Formula	Symmetry	Theory	Inverse range of the dielectric screening [Å⁻¹]
lutetium zirconium oxide (Lu2ZrO5)	C2/c	a fit to the RPA's screening (on r2SCAN's bands)	1.43